Q: What does DD-r2SCAN give for S on O's site in monoclinic HfO2 (P21/c) (on the O site with 3 Hf neighbours at a mean 2.08 Å, net spin 1 μB at charge +5 and 0 μB at charge +4) (remark: it has rearranged away from the named sites; one charge is never the lowest (negative U); the same atoms are lower as another defect; an unsure charge correction)?
A: The mass-weighted lattice relaxation ΔQ between the +5 and +4 charge states is 4.54 amu^½ Å and the maximum displacement of any atom between the q = +5 and q = +4 geometries is 0.36 Å.

Task: estimate the HSE06 result for iridium incorporated on the silicon sublattice in α-quartz silicon(IV) oxide (net spin 1 μB at charge +2 and 0 μB at charge +1).
Answer: mass-weighted lattice relaxation ΔQ between the +2 and +1 charge states 3.72 amu^½ Å and maximum displacement of any atom between the q = +2 and q = +1 geometries 0.32 Å

Task: estimate the HSE06 result for yttrium incorporated on the aluminum sublattice in sapphire (aluminum(III) oxide) (net spin 1 μB at charge +1 and 0 μB at charge 0).
Answer: mass-weighted lattice relaxation ΔQ between the +1 and 0 charge states 2.00 amu^½ Å and maximum displacement of any atom between the q = +1 and q = 0 geometries 0.18 Å

Q: What does DD-r2SCAN give for Mn on Ga's site next to a vacancy of Ga in wurtzite GaN (P63mc) (net spin 4 μB at charge +1 and 5 μB at charge 0) (remark: the spin is unsure)?
A: The mass-weighted lattice relaxation ΔQ between the +1 and 0 charge states is 1.37 amu^½ Å and the maximum displacement of any atom between the q = +1 and q = 0 geometries is 0.13 Å.

Task: estimate the DD-r2SCAN result for the hafnium vacancy in zircon-type hafnium(IV) silicate (net spin 1 μB at charge -1 and 0 μB at charge -2) (remark: one charge is never the lowest (negative U)).
Answer: mass-weighted lattice relaxation ΔQ between the -1 and -2 charge states 2.73 amu^½ Å and maximum displacement of any atom between the q = -1 and q = -2 geometries 0.17 Å

Task: estimate the r2SCAN result for a molybdenum interstitial defect in 4H-carborundum (No. 186) (net spin 2 μB at charge +2 and 1 μB at charge +1) (remark: the spin is unsure).
Answer: mass-weighted lattice relaxation ΔQ between the +2 and +1 charge states 0.59 amu^½ Å and maximum displacement of any atom between the q = +2 and q = +1 geometries 0.04 Å

Q: What does HISS give for a substitutional gold impurity complexed with a substitutional carbon impurity in elemental silicon-I (net spin 0 μB at charge +1 and 1 μB at charge 0)?
A: The mass-weighted lattice relaxation ΔQ between the +1 and 0 charge states is 1.54 amu^½ Å and the maximum displacement of any atom between the q = +1 and q = 0 geometries is 0.09 Å.

Task: estimate the HISS result for S on O's site in InGaZnO4 (P2/m) (with its cations ordered, on the O site with 3 In + 1 Zn neighbours at a mean 2.12 Å, net spin 0 μB at charge +4 and 1 μB at charge +3) (remark: it has rearranged away from the named sites; one charge is never the lowest (negative U); an unsure charge correction).
Answer: mass-weighted lattice relaxation ΔQ between the +4 and +3 charge states 5.86 amu^½ Å and maximum displacement of any atom between the q = +4 and q = +3 geometries 0.51 Å

Q: What does HSE06 give for an O vacancy near the interface of amorphous HfO2 on amorphous InGa3Zn2O8 (0.9 Å into the amorphous HfO2 from interface 2, at a site bonded to 2 Hf + 1 Zn) (remark: one site in one model; one charge is only metastable; not converged with the cell's size; a lower structure may be missing; this method missed its lab check; includes rebonding)?
A: The 1D configuration coordinate offset ΔQ, charge states +2/0 is 16.6 amu^½ Å.

Q: What does HSE06 give for iridium incorporated on the indium sublattice in cubic indium monophosphide (No. 216) (net spin 1 μB at charge +1 and 2 μB at charge 0) (remark: the spin is unsure)?
A: The mass-weighted lattice relaxation ΔQ between the +1 and 0 charge states is 2.62 amu^½ Å and the maximum displacement of any atom between the q = +1 and q = 0 geometries is 0.12 Å.

Q: What does HSE06 give for a substitutional oxygen impurity in germanium-I (net spin 1 μB at charge -1 and 0 μB at charge -2) (remark: it has rearranged away from the named sites)?
A: The mass-weighted lattice relaxation ΔQ between the -1 and -2 charge states is 2.75 amu^½ Å and the maximum displacement of any atom between the q = -1 and q = -2 geometries is 0.14 Å.

Q: What does HSE06 give for a V_Si defect in the near-interface region of SiO2-on-Si0.75Ge0.25(001) with Si0.75Ge0.25 pseudomorphically strained to Si (2.0 Å into the Si0.75Ge0.25 from interface 2, at a site bonded to 4 Si) (remark: one site in one model; one charge is only metastable; a nearby site is lower; a lower state of another sort isn't counted; includes a wider rearrangement of the stack; the carrier is trapped on other atoms nearby; not converged with the cell's size; this method missed its lab check)?
A: The 1D configuration coordinate offset ΔQ, charge states +2/+1 is 2.0 amu^½ Å.

Task: estimate the HSE06 result for an O-vacancy defect near the Al2O3–4H-SiC(0001) interface (2.9 Å into the amorphous Al2O3 from interface 1, the Si face, (0001), of 4H-SiC against Al2O3, at a site bonded to 3 Al) (remark: one site in one model; a metastable level; includes a wider rearrangement of the stack; not converged with the cell's size; a lower structure may be missing; this method missed its lab check; includes rebonding).
Answer: 1D configuration coordinate offset ΔQ, charge states +2/+1 19.8 amu^½ Å

Q: What does HISS give for aluminum incorporated on the lanthanum sublattice in A-lanthanum sesquioxide (net spin 1 μB at charge +1 and 0 μB at charge 0)?
A: The mass-weighted lattice relaxation ΔQ between the +1 and 0 charge states is 3.62 amu^½ Å and the maximum displacement of any atom between the q = +1 and q = 0 geometries is 0.25 Å.

Task: estimate the HSE06 result for H interstitial near the amorphous HfO2/amorphous InGaZnO4 interface (5.2 Å into the amorphous HfO2 from interface 1, bonded to 1 O at charge +1, bonded to 2 Hf at charge -1) (remark: one site in one model; one charge is only metastable; not converged with the cell's size; this method missed its lab check; includes rebonding).
Answer: 1D configuration coordinate offset ΔQ, charge states +1/-1 11.8 amu^½ Å

Task: estimate the r2SCAN result for the nitrogen vacancy complexed with the silicon vacancy in beta-trisilicon tetranitride (on the N site with 3 Si neighbours at a mean 1.73 Å, net spin 2 μB at charge +1 and 1 μB at charge 0).
Answer: mass-weighted lattice relaxation ΔQ between the +1 and 0 charge states 1.36 amu^½ Å and maximum displacement of any atom between the q = +1 and q = 0 geometries 0.25 Å

Task: estimate the HISS result for carbon incorporated on the silicon sublattice complexed with the silicon vacancy in zinc-blende Si0.5Ge0.5 (No. 216) (an ordered alloy, net spin 0 μB at charge 0 and 1 μB at charge -1) (remark: the same atoms are lower as another defect; the spin is unsure).
Answer: mass-weighted lattice relaxation ΔQ between the 0 and -1 charge states 2.54 amu^½ Å and maximum displacement of any atom between the q = 0 and q = -1 geometries 0.23 Å

Q: What does HISS give for a substitutional aluminum impurity in cubic diamond (carbon) (net spin 2 μB at charge +1 and 1 μB at charge 0)?
A: The mass-weighted lattice relaxation ΔQ between the +1 and 0 charge states is 0.45 amu^½ Å and the maximum displacement of any atom between the q = +1 and q = 0 geometries is 0.05 Å.

Task: estimate the HISS result for magnesium incorporated on the hafnium sublattice in ordered Hf0.5Zr0.5O2 (No. 7) (net spin 0 μB at charge 0 and 1 μB at charge -1) (remark: the same atoms are lower as another defect; one charge is never the lowest (negative U)).
Answer: mass-weighted lattice relaxation ΔQ between the 0 and -1 charge states 5.65 amu^½ Å and maximum displacement of any atom between the q = 0 and q = -1 geometries 0.99 Å

Q: What does r2SCAN give for a vacancy of Ga in beta-Ga2O3 (C2/m) (on the Ga site with 4 O neighbours at a mean 1.84 Å, net spin 3 μB at charge +2 and 2 μB at charge +1) (remark: the same atoms are lower as another defect; the spin is unsure; one charge would lose its carrier to a band)?
A: The mass-weighted lattice relaxation ΔQ between the +2 and +1 charge states is 7.21 amu^½ Å and the maximum displacement of any atom between the q = +2 and q = +1 geometries is 0.65 Å.

Q: What does r2SCAN give for zinc incorporated on the silicon sublattice in disilicon dinitride oxide (No. 36) (net spin 1 μB at charge -1 and 0 μB at charge -2)?
A: The mass-weighted lattice relaxation ΔQ between the -1 and -2 charge states is 0.91 amu^½ Å and the maximum displacement of any atom between the q = -1 and q = -2 geometries is 0.10 Å.